{"compound": "NiAs-type PtPb(10-10) surface", "method": "r2SCAN", "E_vac − EF [eV]": 4.10}
{"compound": "Zr8O2N7(0001) surface", "space_group": "R-3m, no. 166", "method": "r2SCAN", "E_vac − EF [eV]": 4.66}
{"compound": "NiB4", "space_group": "R-3m", "system": "(10-17) surface, no spin", "method": "r2SCAN", "E_vac − EF [eV]": 5.46}
{"compound": "V6ReFe(112) surface", "space_group": "I4/mmm, no. 139", "method": "r2SCAN", "E_vac − EF [eV]": 3.91}
{"compound": "La3RhC4", "space_group": "Immm", "system": "(112) surface", "method": "r2SCAN+rVV10", "E_vac − EF [eV]": 2.52}
{"compound": "BaPtBi", "space_group": "F-43m", "system": "(110) surface", "method": "r2SCAN+rVV10", "E_vac − EF [eV]": 3.43}
{"compound": "LaNi3Ge3(20-3) surface", "space_group": "C2/m, no. 12", "system": "NSP calculation", "method": "r2SCAN", "E_vac − EF [eV]": 4.04}
{"compound": "ScMo3(001) surface", "space_group": "P4/nmm, no. 129", "method": "r2SCAN", "E_vac − EF [eV]": 2.86}
{"compound": "MnFeB", "space_group": "Fmmm", "system": "(011) surface", "method": "r2SCAN", "E_vac − EF [eV]": 3.90}
{"compound": "Fe2Ga3(11-20) surface", "space_group": "P-3m1, no. 164", "method": "r2SCAN", "E_vac − EF [eV]": 4.62}
{"compound": "Er5Pd2Cu2", "space_group": "I4/mmm", "system": "(001) surface", "method": "r2SCAN", "E_vac − EF [eV]": 3.36}
{"compound": "Ti6TaRu7", "space_group": "R-3", "system": "(10-11) surface", "method": "r2SCAN", "E_vac − EF [eV]": 3.76}
{"compound": "Ta2Mo16H3Te24(010) surface", "space_group": "P-1, no. 2", "method": "r2SCAN", "E_vac − EF [eV]": 5.02}
{"compound": "FeB-type thorium monosilicide(210) surface", "method": "r2SCAN+rVV10", "E_vac − EF [eV]": 3.39}
{"compound": "Ti6Ru6OsAl(51-3) surface", "space_group": "C2/m, no. 12", "method": "r2SCAN", "E_vac − EF [eV]": 4.60}
{"compound": "Ta2CSe", "space_group": "P-3m1", "system": "(0001) surface", "method": "r2SCAN", "E_vac − EF [eV]": 5.15}
{"compound": "ZrGaAl2(111) surface", "space_group": "P4/mmm, no. 123", "method": "PBEsol", "E_vac − EF [eV]": 4.37}
{"compound": "Ca3InO(110) surface", "space_group": "Pm-3m, no. 221", "method": "r2SCAN", "E_vac − EF [eV]": 2.48}
{"compound": "α-titanium(20-23) surface", "experiment": "Ti (hcp, P63/mmc): work function 4.33 eV", "method": "r2SCAN", "E_vac − EF [eV]": 3.69}
{"compound": "MnP-type zirconium monotelluride(211) surface", "space_group": "Pnma, no. 62", "method": "r2SCAN", "E_vac − EF [eV]": 3.58}
{"compound": "gamma-TiAl", "space_group": "P4/mmm", "system": "(100) surface", "method": "r2SCAN", "E_vac − EF [eV]": 4.40}
{"compound": "Y2Au", "space_group": "Pnma", "system": "(010) surface", "method": "r2SCAN", "E_vac − EF [eV]": 3.32}
{"compound": "ZrGa2", "space_group": "I41/amd", "system": "(001) surface", "method": "r2SCAN", "E_vac − EF [eV]": 3.90}
{"compound": "AcRuGe", "space_group": "P4/nmm", "system": "(001) surface", "method": "r2SCAN", "E_vac − EF [eV]": 2.22}
{"compound": "Ti2GaGe3(001) surface", "space_group": "Pmma, no. 51", "method": "r2SCAN", "E_vac − EF [eV]": 4.20}
{"compound": "Sr4Nb5O15(100) surface", "space_group": "C2/m, no. 12", "method": "r2SCAN", "E_vac − EF [eV]": 2.90}
{"compound": "TiSn2(0001) surface", "space_group": "P6222, no. 180", "method": "r2SCAN", "E_vac − EF [eV]": 4.07}
{"compound": "Ti2TaO2N", "space_group": "Amm2", "system": "(010) surface", "method": "r2SCAN", "E_vac − EF [eV]": 3.85}
{"compound": "FeCo2Pd3(101) surface", "space_group": "P4/mmm, no. 123", "method": "r2SCAN", "E_vac − EF [eV]": 4.50}
{"compound": "FeGa(11-20) surface", "space_group": "R-3m, no. 166", "method": "r2SCAN", "E_vac − EF [eV]": 4.61}
{"compound": "SrRh2As2(103) surface", "space_group": "I4/mmm, no. 139", "method": "r2SCAN", "E_vac − EF [eV]": 3.89}
{"compound": "MgRuAl2", "space_group": "Fm-3m", "system": "(100) surface", "method": "r2SCAN", "E_vac − EF [eV]": 3.67}